First-principles data

cubic AlMnRu2 (Fm-3m) by r²SCAN → largest spin moment within a sphere 2.97 μB
RaFe2(P2O7)2 (P-1) by r2SCAN+U → largest spin moment within a sphere 4.06 μB
orthorhombic RbFeCl3·2H2O (Pcca) by r2SCAN+U → largest spin moment within a sphere 3.47 μB, best other order less best altermagnet -0.1 meV per magnetic atom [observed: RbFeCl3(H2O)2 (phase not stated): ordered moment = 3.9 μB (for Fe, neutron diffraction)]
monoclinic TaAm2YO6 (P2_1/c) by r²SCAN → largest spin moment within a sphere 6.10 μB, best other order less best altermagnet -13 meV per magnetic atom
monoclinic Co2AgKCl6 (C2/c) by r2SCAN+U+rVV10 → largest spin moment within a sphere 2.56 μB, best other order less best altermagnet -0.2 meV per magnetic atom
orthorhombic NpI3 (Cmcm) by r2SCAN+rVV10 → largest spin moment within a sphere 3.86 μB
monoclinic RuYCa2O6 (Pc) by r²SCAN → largest spin moment within a sphere 1.60 μB, best other order less best altermagnet -0.6 meV per magnetic atom
cubic CrPd3Se4 (P-43m) by r²SCAN → largest spin moment within a sphere 0.52 μB
monoclinic MnCuLa2Sr2O8 (C2/m) by r2SCAN+U → largest spin moment within a sphere 2.57 μB
tetragonal Rh2CeSi2 (I4/mmm) by r²SCAN → largest spin moment within a sphere 0.81 μB [observed: ordered moment = 1.8 μB (for Ce)]
orthorhombic CoY2As (Amm2) by r²SCAN → largest spin moment within a sphere 1.55 μB
rhombohedral RuBaF6 (R-3m) by r²SCAN → largest spin moment within a sphere 1.18 μB
monoclinic VBiO3 (P2_1/c) by r2SCAN+U → largest spin moment within a sphere 1.54 μB, mean spin splitting in the top 1 eV of filled states 0.044 eV, mean spin splitting in the bottom 1 eV of empty states 0.016 eV
tetragonal Ag3KRb4F12 (I4/mmm) by r²SCAN → largest spin moment within a sphere 0.83 μB
tetragonal MnAg2SiS4 (I-42m) by r²SCAN → largest spin moment within a sphere 4.23 μB
monoclinic CoTi8Sb2 (C2/m) by r²SCAN → largest spin moment within a sphere 1.49 μB